- tetragonal Mn4RhCo3 [I4/mmm]: PBEsol lowest Γ-point phonon frequency excluding acoustic modes (imaginary reported as negative) 176.7 cm^-1